SrCaSn2O6 (P4/mmm, tetragonal) by mBJ → electron effective mass 0.27 m₀
TaRh (Pm-3m, cubic) by LDA → electronic DOS in a window of about ±0.2 eV centered on the Fermi energy 1.383 states/eV per atom, Fermi-surface average of v_F 4.502 10⁵ m/s